Computed values

Compound; Case; Method; Remark; Ground-state intrinsic atomic orbital charge q_IAO of Si [e]
SiO2 on Si(001) (model 2); "Si atom (bonded to 1 O at 1.66 Å and 3 Si at 2.33 to 2.47 Å; 1.4 Å from the defect's centre; 0.3 Å into the amorphous SiO2 from the interface) at an O vacancy (charge 0; 1.4 Å into the amorphous SiO2 from the interface) in a stack"; hybrid DFT (HSE06); one small model of the interface; 0.44